r2SCAN+rVV10 gives monoclinic YInS3 [P2_1/m] a formation enthalpy of -1.53 eV atom⁻¹.
r²SCAN gives orthorhombic ScAsO3 [Pnma] a formation enthalpy of -2.48 eV atom⁻¹.
r2SCAN0 predicts that Y3GaO6 [Cmc21] has a formation enthalpy of -3.50 eV atom⁻¹.
r2SCAN+rVV10 predicts that tetragonal Ba5Hf4S13 [I4/mmm] has a formation enthalpy of -2.18 eV atom⁻¹.
PBEsol predicts that cubic Pt3Bi2Se2 [I2_13] has a formation enthalpy of -0.30 eV atom⁻¹.
r²SCAN gives orthorhombic AlSiCN [Pmn2_1] a formation enthalpy of -0.91 eV atom⁻¹.
r²SCAN gives tetragonal Ti5SiSb2 [I4/mcm] a formation enthalpy of -0.70 eV atom⁻¹.
optB86b-vdW predicts that monoclinic NbTe3 [P2_1/m] has a formation enthalpy of -0.32 eV atom⁻¹.
r²SCAN gives tetragonal aluminium orthophosphate [I-4] a formation enthalpy of -2.86 eV atom⁻¹. Experiment gives AlPO4 (berlinite, P3121) a formation enthalpy of -1733.9 kJ/mol (single crystal, 298 K).
r²SCAN gives orthorhombic distrontium silicate [Imma] a formation enthalpy of -3.07 eV atom⁻¹. As measured, Sr2SiO4 (phase not stated) has a formation enthalpy of -2304.5 kJ/mol (298 K).
r2SCAN+rVV10 gives SrO2 [I4/mmm] (no spin) a formation enthalpy of -2.16 eV atom⁻¹. Experimentally, SrO2 (I4/mmm) has a formation enthalpy of -2.22 eV/atom (298 K).
r²SCAN predicts that hexagonal Y2IrGa3 [P6_3/mmc] has a formation enthalpy of -0.86 eV atom⁻¹.
r²SCAN predicts that monoclinic Ca2HoTaO6 [P2_1/c] has a formation enthalpy of -3.50 eV atom⁻¹.
r²SCAN predicts that monoclinic ZrNbC2 [C2/m] has a formation enthalpy of -0.83 eV atom⁻¹.
r²SCAN gives tetragonal Fe5GeB2 [I4/mcm] a formation enthalpy of -0.16 eV atom⁻¹.
r2SCAN+U gives hexagonal Mg2V3O8 [P6_3mc] a formation enthalpy of -2.64 eV atom⁻¹.